Simulation summary

r2SCAN+rVV10 run on trigonal SnReS2Se2 (P3m1) finished: N(EF) = 0.395 states/eV per atom